Calculated properties

Formula	System	Theory	Remark	Result
a-Si₂N₂O	reaction Si-N + NH3 → Si-NH2 + H-N of one molecule with one Si-N bond, for one representative 1.75 Å Si–N bond, attacked Si coordinated by 4 N, leaving N by 3 Si, at 90° and 151° to the breaking bond	PBE0-D3(BJ) on r²SCAN+rVV10 geometries	the same calculation in r2SCAN+rVV10 missed its lab check on reaction energies; a learned potential made the glass	energy change on reaction, starting from the free gas and the gas-free glass (negative when favoured) 1.87 eV
Ir(PF₃)₂ dissociation into Ir(PF₃) and PF₃ on the Si-terminated (011) surface of IrSi (lattice axes b < a < c)	-	optB88-vdW//rev-vdW-DF2	this method puts whole depositions too far uphill	ΔE_r (each adsorbed species calculated separately) 0.53 eV
methylated a-SiO₂ (SiOCH model) with 2.8 Si-CH₃ and 1.4 OH per nm²	reaction OH* + BuCCH → C6H9* + H2O (BuCCH = 1-hexyne), supercell area of 1.45 nm²	ωB97M-V//r²SCAN+rVV10	not checked against measurements; one patch of a glass that a learned potential made; the slab may have a lower form	energy of the adsorbed products relative to the separated reactants 0.05 eV; reaction energy between isolated reactants and isolated products 0.27 eV; gaseous product desorption energy 0.22 eV
the reaction COH* → CO* + H* on Si-terminated tetragonal MoSi2(112)	-	rev-vdW-DF2	not checked against measurements	ΔE_r (each adsorbed species calculated separately) -0.40 eV
*CO₂ → *CO + *O on RuAl(100) (Al-terminated)	-	RPBE//rev-vdW-DF2	not checked against measurements	ΔE_r (each adsorbed species calculated separately) 0.18 eV
breakdown of CH₂C(C)CH already adsorbed on ruthenium (101̄1) into CH₂CC* and CH*	-	optB88-vdW//rev-vdW-DF2	not checked against measurements	ΔE_r (each adsorbed species calculated separately) -0.82 eV
the reaction CH2CH* → CH2* + CH* on Al-terminated Al3Ti(110)	-	rev-vdW-DF2	not checked against measurements	ΔE_r (each adsorbed species calculated separately) -0.12 eV
clean W(110)	reaction HfI4 → HfI4* (between the inhibitors) at a full inhibitor layer of (dimethylamino)trimethylsilane (bound by SiMe3(NMe2) → SiC5H14N* + ½ H2; 2.0 per nm²), supercell area of 1.48 nm²	optB88-vdW//r²SCAN+rVV10	not checked against measurements; other bonds change too; the inhibitors move aside, over an unknown barrier	energy of the adsorbed products relative to the separated reactants -2.33 eV
TiF₄* dissociation to TiF₃* + F* on the TiN(100) surface exposing both N and Ti	-	r²SCAN+rVV10//rev-vdW-DF2	this method puts whole depositions too far uphill	ΔE_r (each adsorbed species calculated separately) 1.34 eV
CH₃CH₂CHC* dissociation to CH₃CHCHC* + H* on the RhAl(110) surface exposing both Al and Rh	-	RPBE//rev-vdW-DF2	not checked against measurements	ΔE_r (each adsorbed species calculated separately) 0.48 eV
BCl₂* → BCl* + Cl* on Mo(111)	-	r²SCAN+rVV10//rev-vdW-DF2	not checked against measurements	ΔE_r (each adsorbed species calculated separately) -1.56 eV
PF₂* → PF* + F* on Ir(111)	-	optB88-vdW//rev-vdW-DF2	not checked against measurements	ΔE_r (each adsorbed species calculated separately) 0.60 eV